Calculated properties

BaMg2S3 in Immm, neutral barium vacancy, calculated in a cell of 30 atoms by PBEsol (remark: doubtful: the moment doesn't fit the electron count, so bands are partly filled on this k-mesh) → total magnetic moment per cell 0.898 μB, maximum local spin moment 0.070 μB
CaP2O4H4 in C2/c, neutral phosphorus vacancy, calculated in a cell of 44 atoms by rVV10 → total magnetic moment per cell 1 μB, maximum local spin moment 0.142 μB
Sc7NiI12 in R-3, neutral scandium vacancy (10-fold site), calculated in a cell of 40 atoms by PBEsol → total magnetic moment per cell 1 μB, maximum local spin moment 0.241 μB
rock-salt lead telluride, palladium substitutional on lead, site fraction 1/16 by PBEsol (remark: doubtful: the moment doesn't fit the electron count, so bands are partly filled on this k-mesh) → total magnetic moment per cell 0.749 μB, maximum local spin moment 0.193 μB